{"formula": "BaSr2CaCu", "sg": "P4/mmm", "xc": "r2SCAN", "calculated band-gap energy [eV]": 0.0}
{"formula": "As4LaPd6", "sg": "P-6m2, hexagonal", "xc": "r2SCAN", "electronic DOS at the Fermi energy [per eV per atom]": 0.46}